Simulation summary

With PBEsol (partly with r2SCAN force constants) + T-matrix and Boltzmann transport, we obtain for substitutional B in diamond cubic silicon (defects of charge -1 at 1 × 10²⁰ cm⁻³, no scattering by free electrons or holes) (remark: the same calculation in r2SCAN missed its lab check on dopants that give free carriers) a lattice thermal conductivity (LTC) at T = 200 K of 178 W/m·K, a lattice thermal conductivity (LTC) at T = 400 K of 76.4 W/m·K and a lattice thermal conductivity (LTC) at T = 600 K of 48.8 W/m·K.
Calculations on an In atom (neighbours O at 2.04, 2.06, 2.12, 2.19 and 2.32 Å; nearest metal In at 3.26 Å; 6.12 Å from the defect) at an O vacancy holding one H (charge 0; as H on metal; the missing O was bonded to 2 In and 2 Ga; nearest metals Ga at 2.0 Å, In at 2.3 Å, Ga at 2.4 Å, In at 2.4 Å and Ga at 3.4 Å) in amorphous In-Ga oxide (In:Ga = 3:1) with r²SCAN (remark: not checked against measurements; a learned potential made the glass; it may ionize in a larger cell; this method's Ga and In couplings were 30 to 70% too small in two measured radicals; the isotropic part lacks core polarization; this form is never the stable one in HSE06) yield an A_iso(¹¹⁵In) of 117 MHz, a weakest principal hyperfine coupling to the indium-115 nucleus of 114 MHz, a ¹¹⁵In HFCC (intermediate-magnitude principal component) of 115 MHz and a principal ¹¹⁵In hyperfine coupling constant of greatest magnitude of 123 MHz.
Calculations on an O atom (neighbours In at 2.13 Å (which has 6 O), In at 2.20 Å (6 O), In at 2.25 Å (6 O), In at 2.30 Å (6 O)) in amorphous indium gallium zinc oxide with an atomic ratio of In:Ga:Zn = 5:1:6 (1 eV broadening applied, energies calibrated with the experimental ZnO peak, for defect-free quenched realization 3 after reorganising to a lower-energy structure) with r2SCAN with half a core hole (remark: such values missed their lab check; a learned potential made the glass) yield an oxygen K-edge XAS onset (0.25 Mb cross-section threshold) of 531.49 eV, a center of gravity of the O K-edge absorption from 528 to 548 eV of 538.00 eV, a 1st peak energy in O K-XANES (of 3 peaks) of 533.0 eV, an energy position of oxygen K-edge XANES peak 2 of 3 of 535.3 eV and an oxygen K-edge NEXAFS peak position (3rd peak out of 3) of 537.7 eV.
With r2SCAN+rVV10, we obtain for fluorinated rutile-type TiO2(110) (restructured, F in on-top and bridging positions) after a surface uptake of 0.9 HF nm⁻² (in-plane supercell area: 1.15 nm2) (remark: sensitive to the slab's thickness) a mean net atomic charge (Bader) before modification, surface Ti that gains 1 added F neighbours of 2.34 e, a mean Bader charge of surface Ti bonded to 1 added F, after modification of 2.42 e, a ⟨d⟩ before modification (intact back bonds to F and O, surface Ti receiving 1 added F) of 1.889 Å and a bond distance averaged over the intact back bonds from surface Ti carrying 1 added F to its F and O neighbors, after modification of 1.981 Å.
With scalar-relativistic r2SCAN, we obtain for an isolated neutral Al–Sr atom pair (lowest electronic state obtained, classical binary collision, repulsive part of the potential only, aluminum on strontium at rest, incident energy in the lab frame) (remark: not checked against measurements) a nuclear stopping power per unit atomic number density at 131 eV of 186 eV Å², a nuclear stopping power per unit atomic number density at 392 eV of 304 eV Å², a nuclear stopping power per unit atomic number density at 1308 eV of 483 eV Å² and a nuclear stopping power per unit atomic number density at 3924 eV of 669 eV Å².
With HSE06 ΔSCF on r2SCAN geometries, we obtain for a complex of a B monovacancy and O substituting for N in hexagonal boron nitride (at the measured lattice, charge -2, atom: N with 3 B at 1.43 to 1.65 Å, 1.8 Å from the defect) (remark: such values missed their lab check) a N 1s core-electron binding energy shift (ΔCEBE) relative to the pristine lattice of -3.16 eV.
With r2SCAN+rVV10, we obtain for wurtzite ZnO co-doped with Li (25% of cation sites) and In (25% of cation sites) (unstressed, disorder represented by a single Zn24Li12In12O48 quasirandom cell) a V per cation of 24.16 Å³, a c/a of 1.531 and a u_avg (wurtzite internal parameter) of 0.3964.
Calculations on SiGe (F-43m) at a substitutional Tl doping level of 7.3×10²⁰ cm⁻³ (Si-site dopant fraction x = 3.12%) (ordered alloy, periodic dopants in charge state q = 0, undoped lattice parameters from r2SCAN, w/o SOC) with HSE06 on r2SCAN geometries (remark: not checked against measurements) yield a number of valence-band holes per acceptor of 1 and a theoretical energy gap of the pure host crystal of 1.091 eV.
With optB88-vdW//rev-vdW-DF2, we obtain for the reaction CH3NHCHCH2* → CH3NHCCH2* + H* on Rh(111) (remark: the same calculation in rev-vdW-DF2 missed its lab check) a reaction barrier measured from the adsorbed reactant of 0.69 eV and an apparent activation barrier, referenced to the gas-phase reactant of -1.26 eV.
Calculations on an O atom (bonded to 2 In and 1 Ga; 2.97 Å from the defect) at an O vacancy (charge 0; the missing O was bonded to 2 Ga and 1 Zn; nearest metals Ga at 1.4 Å, Ga at 1.5 Å, Zn at 2.8 Å, In at 2.9 Å and In at 3.4 Å) in InGaZnO4 in the amorphous phase with r²SCAN (remark: not checked against measurements; a learned potential made the glass; includes a lasting rearrangement of the glass; with the core hole its sign may differ) yield an O 1s XPS binding energy shift (initial-state approximation) referenced to the mean of all O sites in the defect-free film of 0.00 eV and an initial-state O 1s core-level shift (CLS) from the same atom's binding energy in the pristine structure of 0.06 eV.
With optB88-vdW//r2SCAN+rVV10, we obtain for the reaction Hf(NO3)4 → HfN4O12* (with its ring open) at a full inhibitor layer of butanethiol (bound by BuSH → C4H9S* + ½ H2; 6.1 per nm²) on Cu(111) (clean surface) (1.48 nm² periodic slab model) (remark: not checked against measurements; a higher saddle may lie on the way; a surface atom is drawn up, over an unknown barrier; an unconfirmed saddle) a transition-state energy referenced to the reactants at infinite separation of 1.45 eV and a ΔE‡ (from the adsorbed state) of 2.35 eV.
With ωB97M-V//ωB97X-D3(BJ), we obtain for the HfHF3···SiH3SiH2F product complex formed by gas-phase ligand exchange between HfF4 and Si2H6 (singlet spin state) (remark: not checked against measurements) a ΔH_298 with respect to the isolated reactants of 50.7 kJ mol⁻¹.
Calculations on CH3CH2CHC_ads → CH3CHCHC_ads + H_ads on aluminum-terminated RuAl(100) with RPBE//rev-vdW-DF2 yield a reaction barrier measured from the adsorbed reactant of 0.99 eV.
Calculations on an In atom (bonded to 5 O; 3.27 Å from the defect) at interstitial H (charge -1; as H on metal; nearest metals In at 1.8 Å, In at 2.0 Å, Ga at 3.2 Å, In at 3.3 Å and Zn at 3.5 Å) in amorphous indium gallium zinc oxide with an atomic ratio of In:Ga:Zn = 10:1:1 with LAK on r2SCAN geometries (remark: such values missed their lab check, which had only other elements; a learned potential made the glass; usually not the lowest form at this charge) yield a ¹¹⁵In quadrupolar coupling constant C_Q of 189 MHz.
With RPBE//rev-vdW-DF2, we obtain for the elementary step H2O* + * → OH* + H* on Ir(111) a reaction barrier measured from the adsorbed reactant of 0.87 eV and an apparent activation barrier, referenced to the gas-phase reactant of 0.79 eV.
With HSE06 ΔSCF, we obtain for an O atom (bonded to 1 H at 0.97 Å, 1 Si at 1.65 Å and 1 In at 2.30 Å; bonded to the added H; 1.0 Å into the amorphous SiO2 from the interface) at interstitial H (charge +1; 1.8 Å into the amorphous SiO2 from the interface) in a stack of amorphous SiO2 on amorphous InGaZnO4 (remark: atoms' shifts narrowly missed their lab check; one small model of the interface; includes a wider rearrangement of the stack; includes this model's interface dipole) an O 1s chemical shift from the average binding energy in the bulk-like region of the amorphous InGaZnO4 in the absence of the defect of 2.39 eV.